Computed values

Mg2PbSiP4 (I-4); rMGGAC; directional harmonic mean hole mass ⟨1/m_h*⟩⁻¹ 0.416 m0
TiGeO4 (C2/m), (100) surface, 9.3 Å film; GGA-PBEsol; specific surface energy 1.24 J m⁻²